Computed values

crystal  symmetry  system  functional  remark  energy of substitution [eV]
orthorhombic Ga3InP3Sb  Pmm2, orthorhombic  substitutional Sn impurity at the Sb site, 1 in every 4 substituted  DFT-PBEsol  -  0.23
Al4Hf2NbC6  R-3m  W substituting for Hf, 1 in 8  DFT-HSE06  doubtful  2.87
cubic Pt3NaO4  Pm-3n, cubic  substitutional C impurity at the O site, 1 in every 16 substituted  DFT-HSE06  doubtful: it includes the strain energy of another functional's geometry  2.90
trigonal Zn2HgCd3S6  P3m1, trigonal  substitutional P impurity at the S site (site 5 of 6), 1 in every 18 substituted  WC  doubtful: it includes the strain energy of another functional's geometry  2.13
trigonal Al3Pt2  P-3m1, trigonal  substitutional Nb impurity at the Al site (6-fold site), 1 in every 18 substituted  DFT-HSE06  -  2.54
3R-NbSe2  R3m  Cl substituting for Se (site 1 of 2), 1 in 32  BEEF-vdW  doubtful: it includes the strain energy of another functional's geometry  -1.01
C11b MoGe2  -  substitutional Lu impurity at the Mo site, 1 in every 9 substituted  DFT-PBEsol  -  0.20
HfFeRhIn  F-43m  Al substituting for In, 1 in 8  SevenNet-l3i5 (machine-learned potential)  -  -0.97
rhombohedral Cr4V3  R-3, rhombohedral  substitutional Sn impurity at the vanadium site, 1 in every 12 substituted  PET-OMat-S (machine-learned potential)  -  1.26
tetragonal InAgS2  -  substitutional Rh impurity at the Ag site, 1 in every 8 substituted  PET-OMat-S (machine-learned potential)  -  1.46
β-Y2Si2O7  C2/m, monoclinic  substitutional Rh impurity at the Si site, 1 in every 6 substituted  DFT-HSE06  -  9.21
In6AlP5Sb2  P1  As substituting for Sb (site 1 of 2), 1 in 4  DFT-HSE06  doubtful: it includes the strain energy of another functional's geometry  -0.52
monoclinic InScY6N8  P2/m, monoclinic  substitutional P impurity at the N site (site 3 of 4), 1 in every 16 substituted  optB88-vdW  doubtful: it includes the strain energy of another functional's geometry  2.49
hexagonal InAgNi2  P-6m2, hexagonal  substitutional Cu impurity at the Ag site (site 2 of 3), 1 in every 9 substituted  DFT (LDA)  doubtful: it includes the strain energy of another functional's geometry  0.18
tetragonal Al2CdTe4  P-42m, tetragonal  substitutional Ge impurity at the Al site, 1 in every 8 substituted  DFT-r2SCAN  -  1.91
monoclinic AlNbO4  C2/m  Au substituting for Nb, 1 in 6  DFT-PBEsol  doubtful: two programs disagree under PBEsol  12.06
cubic CuPdYLa  F-43m, cubic  substitutional Li impurity at the Cu site, 1 in every 8 substituted  DFT-PBEsol  -  0.30
tetragonal Co2CaSiGe  I4mm, tetragonal  substitutional Zn impurity at the Si site, 1 in every 5 substituted  DFT-PBEsol  -  1.83
Bi2Pd  Fm-3m  Sb substituting for Bi, 1 in 16  vdW-DF3-opt1  doubtful: it includes the strain energy of another functional's geometry  -0.01
tetragonal RuZr5  P4/mmm, tetragonal  substitutional Ti impurity at the Zr site (site 3 of 3), 1 in every 20 substituted  PET-MAD-S 1.6 (machine-learned potential)  -  0.18
La2SiO5  P21/c  Ca substituting for La (8-fold site), 1 in 8  r²SCAN+rVV10  -  4.30
monoclinic Hg2Cd2SeTe3  Pm, monoclinic  substitutional Ag impurity at the Cd site (next to 1 Se and 3 Te), 1 in every 8 substituted  DFT-r2SCAN  -  1.47
NaZnP  P63/mmc  Ga substituting for Zn, 1 in 8  SevenNet-0 (machine-learned potential)  -  0.22
La2Pd3AgP4  C222  Au substituting for Pd (4-fold site), 1 in 9  DFT-r2SCAN  -  0.78
hexagonal Ni5Ge3  P63/mcm, hexagonal  substitutional Sb impurity at the Ge site, 1 in every 12 substituted  SOGGA  doubtful: it includes the strain energy of another functional's geometry  1.09
tetragonal YMg2Ge2  I4/mmm, tetragonal  substitutional La impurity at the Y site, 1 in every 5 substituted  optB88-vdW  doubtful: it includes the strain energy of another functional's geometry  -0.63
InGaS3  P61  Ru substituting for In, 1 in 6  DFT-r2SCAN  -  2.13
monoclinic CuMgCa  P21/c, monoclinic  substitutional Sn impurity at the Mg site, 1 in every 8 substituted  r²SCAN+SOC  doubtful: it includes the strain energy of another functional's geometry  -1.13
orthorhombic Ni3PtLa2As4  C222, orthorhombic  substitutional Ag impurity at the Ni site (5-fold site), 1 in every 9 substituted  DFT-HSE06  -  1.36
rhombohedral GaSc2Y2N5  R3m, rhombohedral  substitutional Zr impurity at the Sc site (site 2 of 2), 1 in every 6 substituted  PET-OMat-S (machine-learned potential)  -  -0.27
tetragonal ZnMgSi2P4  I-4, tetragonal  substitutional Sn impurity at the P site, 1 in every 16 substituted  DFT-r2SCAN  -  2.48
tetragonal Ag3Au2  I4/mmm, tetragonal  substitutional Ni impurity at the Ag site (next to 4 Ag and 8 Au), 1 in every 15 substituted  vdW-DF-cx  doubtful: it includes the strain energy of another functional's geometry  0.73